O_i near the a-Al2O3/a-InGaZn4O7 interface, 0.7 Å into the amorphous Al2O3 from interface 1, bonded to 1 Al + 3 Zn at charge +1, bonded to 1 Al + 1 Ga + 1 Zn at charge -2; HSE06 (remark: one site in one model; the glass itself may hold the carrier; the defect moves or rebonds away from this site; not converged with the cell's size; its depth differs with its charge; this method missed its lab check); Fermi level above the amorphous InGaZn4O7 VBM at which charge states +1 and 0 have equal formation energy 0.99 eV; EC − Et (+1/0, a-InGaZn4O7) 1.48 eV; Fermi level above the amorphous Al2O3 VBM at which charge states +1 and 0 have equal formation energy 0.88 eV; EC − Et (+1/0, a-Al2O3) 4.56 eV
substitutional N on an O site near the amorphous HfO2/amorphous InGaZn4O7 interface, 6.5 Å into the amorphous InGaZn4O7 from interface 2, at a site bonded to 1 Ga + 1 In + 2 Zn; TASK (remark: one site in one model; one charge is only metastable; the glass itself may hold the carrier; includes a wider rearrangement of the stack; not converged with the cell's size; the same calculation in HSE06 missed its lab check); Fermi level above the amorphous InGaZn4O7 VBM at which charge states +1 and 0 have equal formation energy -0.05 eV